Formula & System & Method & Remark & Result \\
\hline
amorphous phase of In-Ga-Zn-O with 1:4:1 cation stoichiometry & O atom (neighbours Ga at 1.92 Å (which has 5 O), Ga at 1.95 Å (3 O), Zn at 2.04 Å (4 O), Ga at 2.14 Å (6 O); 2.47 Å from the defect) at an O vacancy holding two H (charge 0; as two H on metals; the missing O was bonded to 1 In, 1 Ga and 1 Zn; nearest metals Ga at 1.7 Å, Zn at 2.1 Å, In at 2.3 Å, Ga at 3.3 Å and Ga at 3.7 Å) & LAK on r2SCAN geometries & such values missed their lab check; a learned potential made the glass & ¹⁷O NMR quadrupolar coupling parameter C_Q -2.23 MHz; EFG tensor asymmetry 0.69 \\
amorphous In2O3 & O atom (bonded to 4 In; 3.59 Å from the defect) at an O vacancy with one H 3.3 Å away (charge -1; as H on metal; the missing O was bonded to 3 In; the metals nearest to the vacant site are In at 1.4 Å, In at 1.9 Å, In at 2.3 Å, In at 3.1 Å and In at 3.8 Å) & LAK on r2SCAN geometries & such values missed their lab check; a learned potential made the glass; metals trap two of the electrons, and in HSE06 such forms are almost never as stable as charge +1 & ¹⁷O NMR quadrupolar coupling parameter C_Q 2.34 MHz \\